DFT results

compound  case  method  remark  result
the reaction Mo(C6H6)(CO)3* + O* → Mo(cyclo[CCHCHCHCHCH])(CO)3* + OH* on Mo(110)  -  harmonic transition-state theory on rev-vdW-DF2  this method missed its lab check on barriers  common logarithm of the rate constant of the forward reaction in s⁻¹ per site, at 200 °C and unit coverages -9.6; common logarithm of the rate constant of the forward reaction in s⁻¹ per site, at 300 °C and unit coverages -5.4; common logarithm of the rate constant of the forward reaction in s⁻¹ per site, at 400 °C and unit coverages -2.4; base-10 logarithm of the per-site reverse rate constant in s⁻¹ at 300 °C and unit coverages 0.5
reaction Rh(Me-amd)* + O* → Rh* + CH3NC(CH3)(O)NCH3* on Rh(111)  Me-amd: N,N'-dimethylacetamidinate  harmonic transition-state theory on RPBE//rev-vdW-DF2  the saddle is only one stage's, and another may be higher; the barrier may be too low, as DFT didn't follow the whole path; DFT didn't follow the whole path  common logarithm of the rate constant of the forward reaction in s⁻¹ per site, at 200 °C and unit coverages -0.5; common logarithm of the rate constant of the forward reaction in s⁻¹ per site, at 300 °C and unit coverages 1.7; common logarithm of the rate constant of the forward reaction in s⁻¹ per site, at 400 °C and unit coverages 3.2
decomposition of surface-bound CH$_{3}$C(CH$_{2}$)CH$_{3}$ to surface-bound CH$_{3}$C(CH$_{2}$)CH$_{2}$ and hydrogen adatom on Ru(10-11)  -  harmonic transition-state theory on RPBE//rev-vdW-DF2  -  200 °C forward rate constant, log10(k/s⁻¹) 10.0; 300 °C forward rate constant, log10(k/s⁻¹) 10.5; 400 °C forward rate constant, log10(k/s⁻¹) 10.8; base-10 logarithm of the per-site reverse rate constant in s⁻¹ at 300 °C and unit coverages 6.0; log10 γ at 300 °C, γ = reaction probability per gas-surface collision -3.8